{"compound": "V_N–F pair near the HfO₂/GaN(0001) heterointerface", "system": "distance from interface 1 1.5 Å, within GaN, (0001) Ga-face in contact with HfO₂", "method": "HSE", "remark": "one site in one model; the defect moves or rebonds away from this site; includes a wider rearrangement of the stack; its depth differs with its charge; not checked against measurements", "binding energy (bound if positive) versus interstitial F at a depth of 5.1 Å in GaN, Fermi energy at the CBM of GaN [eV]": 1.63}